Computed values

Formula & System & Functional & Remark & Result \\
\hline
α-cristobalite SiO2(101) with a single-silanol density of 4.9 nm⁻² & reaction O-H* + Nb(NtBu)(NEt2)3 → O-Nb(NtBu)(NEt2)2* + HNEt2 (first ligand exchange), 1.63 nm² cell & HSE06-D3(BJ)//r²SCAN+rVV10 & - & computed gap of the thin slab with its surface states (before the step) 7.76 eV; highest occupied level of the slab (before the step, relative to vacuum) -9.20 eV; lowest unoccupied level of the slab (before the step, relative to vacuum) -1.44 eV; computed gap of the thin slab with its surface states (after the step, with any gaseous product gone) 4.78 eV; highest occupied level of the slab (after the step, with any gaseous product gone, relative to vacuum) -5.82 eV; lowest unoccupied level of the slab (after the step, with any gaseous product gone, relative to vacuum) -1.04 eV \\
amorphous Si3N4 surface with 4.3 F/nm² and 4.3 NH/nm² & etch step (*N)2SiF2 + H(g) → (*N)SiF2• + *NH (H• breaking the Si-N back bond, from the N side; once the site has reacted with 1 HF), at a site with one Si that starts bonded to F at 1.58, F at 1.58, N at 1.72 and N at 1.74 Å, whose 1.74 Å bond breaks, 1.16 nm² cell & HSE06-D3(BJ)//r²SCAN+rVV10 & its edge-sharing tetrahedra may be unusually reactive; one patch of a glass that a learned potential made; one site of one small amorphous model; the surface is metastable, as it has a lower form & computed gap of the thin slab with its surface states (with the products adsorbed) 3.25 eV \\
hydroxylated α-Al2O3(0001) surface with 15.3 nm⁻² of bridging OH & reaction O-Al(OMe)2* + H2O → O-Al(OH)(OMe)* + MeOH (co-reactant's ligand exchange; following O-H* + Al(OMe)3 → O-Al(OMe)2* + MeOH; the grafted Al is bonded to one O and two OH of the surface), 1.37 nm² cell & HSE06-D3(BJ)//r²SCAN+rVV10 & - & computed gap of the thin slab with its surface states (before the step) 5.63 eV; highest occupied level of the slab (before the step, relative to vacuum) -6.50 eV; lowest unoccupied level of the slab (before the step, relative to vacuum) -0.87 eV; computed gap of the thin slab with its surface states (at the transition state) 5.53 eV; computed gap of the thin slab with its surface states (after the step, with any gaseous product gone) 5.61 eV; highest occupied level of the slab (after the step, with any gaseous product gone, relative to vacuum) -6.47 eV \\
Ge(111) surface with each topmost Ge atom bonded to one H atom & etch step (*Ge)2Ge(OH)2 + H2O(g) → (*Ge)Ge(OH)3 + *GeH (H2O breaking the Ge-Ge back bond; once the site has reacted with 1 H2O), 1.25 nm² cell & HSE06-D3(BJ)//r²SCAN+rVV10 & its k-points omit Γ, so the gap may be too wide & computed gap of the thin slab with its surface states (before the step) 1.88 eV; highest occupied level of the slab (before the step, relative to vacuum) -5.02 eV; lowest unoccupied level of the slab (before the step, relative to vacuum) -3.14 eV; computed gap of the thin slab with its surface states (at the transition state) 1.78 eV; computed gap of the thin slab with its surface states (with the products adsorbed) 1.87 eV \\